DFT results

| Compound | System | Method | Remark | Activation barrier from the separately adsorbed reactants [eV] |
|---|---|---|---|---|
| N<sub>2</sub>H<sub>4</sub>* + F* → NH<sub>2</sub>NH* + HF* on Ir(211) (12.8 F/nm² precoverage) | simulation cell of 1.09 nm² in the surface plane | rev-vdW-DF2 | this method missed its lab check on clean surfaces' barriers; the layer rearranges into a higher form than its reference, and a lower one may exist | 1.22 |
| reaction Rh(C2H4)2(acac)* + H* → Rh(C2H4)2* + Hacac* on Rh(111) precovered with 10.2 H per nm² | 1.57 nm² cell, Hacac: acetylacetone (enol), acac: acetylacetonate | r2SCAN+rVV10//rev-vdW-DF2 | the same calculation in rev-vdW-DF2 missed its lab check on clean surfaces' barriers; only an estimate, as no saddle converged; the slab's lower magnetic state isn't used | 1.38 |